First-principles data

## gas-phase reaction InMe2(NiPr2) → InHMe2 + iPrN=CMe2
PBE0-D3(BJ) results
remark: not checked against measurements
one-step activation enthalpy at 298 K: 115.7 kJ mol⁻¹
molar entropy of activation for one step at 298 K and 1 bar: -14 J/(mol K)